First-principles data

Cs2 Np1 S6 Sc2 [C2/m, #12] by r2SCAN+rVV10 -> electron effective mass m_e* along the a direction 2.6 mₑ, effective mass of electrons along the crystallographic b axis 3.8 mₑ
LaNi2Ir [R3m] by r²SCAN -> real part of the dielectric function at 633 nm -1.8, imaginary part of the dielectric function at 633 nm 20
K3AuI2 [Immm] by r2SCAN+rVV10 -> energy separation between the two highest valence bands 0.52 eV
gold monosulfide [C2/c, #15] by r²SCAN -> ΔE_f -0.1 eV/atom
SrNi2Ga2 [Fddd] by r²SCAN -> energy width ΔE of the hyperbolic window 0.00 eV, average interband ε₂ between 800 and 2500 nm 37
Mn2FeAl [P4mm] by r²SCAN -> plasma frequency 3.56 eV, rms band velocity at the Fermi level 3.60 ×10⁵ m/s, interconnect figure of merit ρλ 16.7 ×10⁻¹⁶ Ω m², ω_p,min 3.09 eV, max. plasma freq. 4.35 eV, electrical resistivity times electron mean free path (ρ·λ) for transport along the best axis 13.4 ×10⁻¹⁶ Ω m²
Zn2AlO2N [Cmc21] by r2SCAN + spin-orbit coupling -> spin splitting of the valence band 2 meV, spin-orbit-induced spin splitting in the conduction band 0.00 meV
Hf1 Pt1 Zr2 [P4/mmm, #123] by r²SCAN -> shear modulus 55.1 GPa, Young's modulus E 145 GPa, Poisson ratio 0.32, theoretical density 11.3 g/cm3, bulk modulus B 129 GPa, universal elastic anisotropy (A_U) 0.77
Br6 K2 Ti1 Tl1 [P1̄, #2] by r2SCAN+U+rVV10 -> effective density of states in the valence band at 300 K 1.3e+20 cm⁻³, VB1–VB2 splitting in the spin channel of the VBM 0.57 eV, energy distance to the opposite-spin VBM 0.68 eV
C2 F5 La1 N4 Sr3 [Cm, #8] by r²SCAN -> energy above the convex hull 0.0 meV/atom, E_coh per atom 5.80 eV/atom, theoretical density 4.44 g/cm3
Ca1 Ga6 Zn6 [Immm, #71] by r²SCAN -> reflectance at 450 nm 80 %, reflectance at 550 nm 79 %, reflectance at 633 nm 79 %, reflectance at 650 nm 80 %
LaNiRh2B [P4/mmm] by r²SCAN -> principal component of the electric field gradient at the nickel site 1.21 ×10²¹ V/m², EFG asymmetry (Ni) 0.00, magnitude of e²qQ/h at the Ni site 4.75 MHz, highest nuclear quadrupole resonance frequency of nickel 2.37 MHz, principal component of the electric field gradient at the rhodium site -6.57 ×10²¹ V/m², EFG asymmetry (Rh) 0.17